First-principles data

Task: estimate the r²SCAN+D3(BJ) result for Hf3Zr2Se10 (space group C2/m).
Answer: hole mass (harmonic mean over directions) 0.549 m_e

Q: What does HLE17 give for Tl2PdHgCl6 (space group C2/m) (remark: doubtful)?
A: The hole mass (harmonic mean over directions) is 2.446 m_e.

Task: estimate the r²SCAN result for Fr3CuAg2Sb2 (space group C2/m).
Answer: hole mass (harmonic mean over directions) 0.752 m_e, shear modulus (Hill average) 5.86 GPa, Young's modulus (Hill average) 15.81 GPa, Poisson's ratio (Hill average) 0.349, longitudinal speed of sound in a polycrystal 1.982 km/s and transverse speed of sound in a polycrystal 0.956 km/s

Task: estimate the PBEsol+U result for SrCoAsO6 (space group P312).
Answer: hole mass (harmonic mean over directions) 1.492 m_e and largest spin moment on one atom 1.450 μB

Q: What does N12 give for SrLa2SnO6 (space group P21/c) (remark: doubtful)?
A: The hole mass (harmonic mean over directions) is 1.936 m_e.

Q: What does HISS give for Nb2CoIrPb2 (space group P-4m2)?
A: The hole mass (harmonic mean over directions) is 0.449 m_e, the shear modulus (Hill average) is 71.39 GPa, the Young's modulus (Hill average) is 189.2 GPa, the energy of mixing from NbIrPb and NbCoPb in the F-43m structure is 18.44 meV/atom, the Poisson's ratio (Hill average) is 0.325 and the longitudinal speed of sound in a polycrystal is 4.711 km/s.

Task: estimate the TASK result for Cu4Cd2HfSnS8 (space group Amm2).
Answer: hole mass (harmonic mean over directions) 0.676 m_e

Q: What does PBEsol give for ZnIn2S4 (space group P-42m)?
A: The hole mass (harmonic mean over directions) is 0.411 m_e, the shear modulus (Hill average) is 22.65 GPa, the Young's modulus (Hill average) is 57.74 GPa, the elastic constant C11 is 60.67 GPa, the elastic constant C12 is 33.87 GPa and the elastic constant C13 is 34.32 GPa.

Q: What does r²SCAN+SOC give for Ga4BP5 (space group R3m)?
A: The hole mass (harmonic mean over directions) is 0.236 m_e.

Q: What does r²SCAN give for CaZn2TeO6 (space group R3)?
A: The hole mass (harmonic mean over directions) is 3.466 m_e.

Task: estimate the r²SCAN result for MgCu2SiTe2S2 (space group Pmn21) (remark: doubtful).
Answer: hole mass (harmonic mean over directions) 0.727 m_e

Task: estimate the rVV10 result for an isolated sheet of tin(II) oxide (SnO) (space group Pca21) (2 layers).
Answer: hole mass (harmonic mean over directions) 3.821 m_e

Task: estimate the LDA result for Cs4F3Br (space group Pmmm) (remark: doubtful).
Answer: hole mass (harmonic mean over directions) 0.789 m_e

Q: What does HSE06 give for Cs4CuBr3 (space group Cmmm) (remark: doubtful)?
A: The hole mass (harmonic mean over directions) is 2.194 m_e.

Task: estimate the rev-vdW-DF2 result for Sn2SiGeO6 (space group C2/m) (remark: doubtful).
Answer: hole mass (harmonic mean over directions) 0.471 m_e

Task: estimate the HSE06 result for Sn3Ge3Cl16 (space group P1).
Answer: hole mass (harmonic mean over directions) 1.173 m_e

Task: estimate the r²SCAN result for In2Al3P2As3 (space group Imm2).
Answer: hole mass (harmonic mean over directions) 0.261 m_e

Task: estimate the r²SCAN+rVV10 result for NaLiReI6 (space group P312) (remark: not the ground state).
Answer: hole mass (harmonic mean over directions) 1.301 m_e, largest spin moment on one atom 2.321 μB and energy of mixing from Li2ReI6 and Na2ReI6 in the P-31m structure 4.019 meV/atom

Task: estimate the TASK result for HgSbTeI (space group Cm).
Answer: hole mass (harmonic mean over directions) 0.383 m_e

Task: estimate the HLE17 result for Al8P5BiAs2 (space group Pm).
Answer: hole mass (harmonic mean over directions) 0.372 m_e

Q: What does PBEsol give for CsKNaP (space group P-3m1) (remark: doubtful)?
A: The hole mass (harmonic mean over directions) is 1.187 m_e.

Q: What does r²SCAN give for Rb2Pt4Se3S3 (space group P1) (remark: doubtful)?
A: The hole mass (harmonic mean over directions) is 1.347 m_e.

Q: What does r²SCAN give for Al2SiO5 (space group Cmcm)?
A: The hole mass (harmonic mean over directions) is 2.045 m_e.

Task: estimate the LDA result for a sheet of Sb2S3 (space group P-1) (2 layers).
Answer: hole mass (harmonic mean over directions) 1.275 m_e